## cubic ordered Mg0.75Cd0.25S in P-43m, (110) surface plane
r2SCAN results
surface energy γ: 0.63 J/m^2

## tausonite (SrTiO3), (110) surface plane
r2SCAN+rVV10 results
remark: may be polar
surface energy γ: 3.95 J/m^2

## spinel CdCr2O4 in Fd-3m, (100) surface
r2SCAN+U results
remark: may be polar
surface energy γ: 1.71 J/m^2

## Ni3Ga in Pm-3m, (221) surface
r2SCAN results
surface energy γ: 2.07 J/m^2

## orthorhombic Y3Ge7 in Cmmm, (151) surface plane
r2SCAN results
surface energy γ: 0.70 J/m^2

## cubic MgPtBi in F-43m, (111) surface plane
r2SCAN results
surface energy γ: 0.77 J/m^2

## trigonal Sr24Hf5SiO36 in P-3, (11-21) surface plane
r2SCAN results
surface energy γ: 0.99 J/m^2

## monoclinic Mg8MnIn7F40 in C2, (20-1) surface plane
r2SCAN results
surface energy γ: 0.74 J/m^2

## triclinic Ag8Zn3Sc4VF28 in P-1, (011) surface plane
r2SCAN results
surface energy γ: 0.44 J/m^2

## MgAl2SiN4 in Pmn21, (010) surface
r2SCAN+rVV10 results
surface energy γ: 2.33 J/m^2

## cubic Sc16GaGe7Se32 in P-43m, (100) surface plane
PBEsol results
surface energy γ: 0.40 J/m^2

## orthorhombic Sr2SnSe3F2 in Pnma, (111) surface plane
r2SCAN results
surface energy γ: 0.47 J/m^2